Calculated properties

Within HSE, a Nb-on-Hf substitution neighboring the F interstitial in monoclinic HfO2 in P2_1/c (charge -1, spin 1/2, about C1 symmetry, nucleus: O with 2 Hf at 2.04 to 2.05 Å and 1 Nb at 2.09 Å, 2.09 Å from the atom with the most spin) is found to have an a_iso(¹⁷O) of 1.21 MHz, an anisotropic ¹⁷O hyperfine coupling constant b (A∥ = a + 2b) of -3.87 MHz, a net spin within the atom's Voronoi cell of 0.031 electrons and an integrated p spin density inside the atomic PAW sphere of 0.007 electrons.
A N-on-O substitution neighboring the Cu interstitial in alpha-Al2O3 (charge +3, spin 3/2, about C1 symmetry, nucleus: O with 4 Al at 1.90 to 2.12 Å and 1 Cu at 1.91 Å, 2.73 Å from the atom with the most spin) was studied in DD-PBE0 on HSE06 geometries, where its a_iso(¹⁷O) equals -15.1 MHz, its anisotropic ¹⁷O hyperfine coupling constant b (A∥ = a + 2b) equals -10.4 MHz, its oxygen-17 quadrupole coupling constant (QCC) equals -3.49 MHz and its net spin within the atom's Voronoi cell equals 0.164 electrons.